First-principles data

MgHf3N4 (Pm-3m), face: (6 1 0); r²SCAN; {610} Wulff area fraction: 0.0 %